Calculated properties

hybrid DFT (HSE06) run on LiLaPt2O4 (lithium lanthanum platinum oxide) [P4_2/mmc], temperature: 300 finished: lattice thermal conductivity along the most conductive direction at room temperature from the Boltzmann transport equation with HSE06 = 13.63 W/(m K), isotropic average of κl at room temperature in the absence of isotopic disorder (HSE06 Boltzmann transport calculation) = 8.61 W/(m K), HSE06-BTE ratio of four-phonon to total scattering for heat-conducting modes at room temperature = 14.5 %, phonon MFP at 50% of cumulative κL at room temperature from the HSE06 Boltzmann transport equation = 40.1 nm, lattice contribution to the a-axis thermal conductivity at room temperature (HSE06 + BTE) = 5.83 W/(m K), HSE06-BTE κl ∥ b at room temperature = 5.83 W/(m K)